DFT results

the reaction SiCl2I2* → SiCl2I* + I* on Si-terminated NbSi2(10-12) by r2SCAN+rVV10//rev-vdW-DF2 (remark: not checked against measurements) → reaction energy with each species adsorbed separately -1.63 eV
Si(100)(2×1)-F, one F atop each dimer atom, etch step H(g) → H (on its neighbour Si), with the surface's Si-Si parted (the first reaction of H• near the Si-Si back bond of (*Si)2(*SiF)SiF), surface unit cell of 1.18 nm² by rev-vdW-DF2//r2SCAN+rVV10 (remark: not checked against measurements) → product energy with respect to the separated reactants -1.12 eV
amorphous SiO2 with 4.1 OH per nm², reaction O-H* + B2H6 → O-BH2* + BH3* + H2 (with further changes of bonds), 1.45 nm² cell by rev-vdW-DF2//r2SCAN+rVV10 (remark: not checked against measurements; one patch of a glass that a learned potential made; the slab has a lower form) → reaction energy between isolated reactants and isolated products, surface annealed -0.18 eV
the reaction SiCl3N(C(CH3)(NCH(CH3)2))(CH(CH3)2)* → iPr-amd* + SiCl3* on Ni/Si-terminated NiSi(111), iPr-amd: N,N'-diisopropylacetamidinate by r2SCAN+rVV10//rev-vdW-DF2 (remark: not checked against measurements; a lower, chelated state may have been missed) → reaction energy with each species adsorbed separately -1.79 eV
CH3N(CH2)CH3(ads) → CH3N(CH2)CH2(ads) + H(ads) on Al3Sc(111) with mixed Al/Sc termination by RPBE//rev-vdW-DF2 (remark: not checked against measurements) → reaction energy with each species adsorbed separately 0.07 eV
elementary step OBO* + * → BO* + O* on Ru(10-15) by optB88-vdW//rev-vdW-DF2 (remark: not checked against measurements) → reaction energy with each species adsorbed separately -0.19 eV
the reaction SiClCH3* → CH3* + SiCl* on Ni-terminated δ-Ni2Si(100) (axes b < a < c) by rev-vdW-DF2 (remark: not checked against measurements) → reaction energy with each species adsorbed separately 0.46 eV
Pt (111), bare, reaction MoCl5 → MoCl4* + Cl* at a full inhibitor layer of 3-hexyne (bound by hexyne → C6H9* + ½ H2; 3.0 per nm²), 1.67 nm² surface unit cell by rev-vdW-DF2//r2SCAN+rVV10 (remark: not checked against measurements; a surface atom is drawn up, over an unknown barrier) → reaction energy with the products still adsorbed, referenced to the separated reactants 0.59 eV
the reaction CHNH* → HCN* + H* on Al-terminated Al3Ti(110) by RPBE//rev-vdW-DF2 (remark: not checked against measurements) → reaction energy with each species adsorbed separately 0.18 eV
cyclo[CH(O)CHCHCHCH]* + O* → cyclo[CCHCH(O)CHCH]* + OH* on Mo(321) by RPBE//rev-vdW-DF2 (remark: not checked against measurements) → reaction energy with each species adsorbed separately 0.87 eV
TiN (100), bare, reaction BuCHCH2 → C6H11* + H* (by C-H scission, with the H going to the surface's N; BuCHCH2 = 1-hexene), 1.16 nm² surface unit cell by optB88-vdW//r2SCAN+rVV10 (remark: not checked against measurements) → reaction energy with the products still adsorbed, referenced to the separated reactants 0.14 eV
reaction Ti(N(CH3)2)2* + H* → Ti(N(CH3)2)* + HN(CH3)2* on Si-terminated C54-TiSi2(111) by r2SCAN+rVV10//rev-vdW-DF2 (remark: this method puts whole depositions too far uphill) → reaction energy with each species adsorbed separately 0.14 eV